Simulation summary

- ordered Ge0.75Si0.25 (space group P-4m2): PET-MAD-S 1.6+D3(BJ) (machine-learned potential) V/N 21.8 Å³/atom